Simulation summary

DFT-PBEsol gives hexagonal Pb5Se4Te (P-6m2, no. 187) a crystal density of 6.758 g/cc, a mean nearest-neighbour distance of 3.008 Å, an a-axis lattice constant of 5.210 Å and a c lattice constant of 30.94 Å.
hybrid DFT (HSE06) gives TeSe3O (P1) an electron effective mass m* of 0.87 m0.
r2SCAN+D3(BJ) gives In2S2Se (R-3m) a K0 of 40 GPa.
GFN1-xTB (tight binding) predicts that monoclinic SnGe4Si7 (Cm, no. 8) (remark: doubtful: the gap is so narrow that the bands may be inverted) has an orientationally averaged effective hole mass (harmonic average) of 0.246 m0.
TASK gives hexagonal CuLaSe2 (P63/mmc, no. 194) a calculated VBM–CBM gap of 2.80 eV.
hybrid DFT (HSE06) predicts that monoclinic Nb3ScYC4 (Cm, no. 8) (+2.4% (001) biaxial strain) has a calculated VBM–CBM gap of 0.00 eV.
MACE-MPA-0 (machine-learned potential) gives rhombohedral RuW4Nb2Ta (R-3m, no. 166) a lowest optical phonon frequency at Γ (imaginary shown as negative) of 102.7 cm⁻¹.
PET-OMat-S (machine-learned potential) predicts that hexagonal HfPd6Ge4 (P-6m2, no. 187) has an atomic volume of 16.3 Å^3/atom.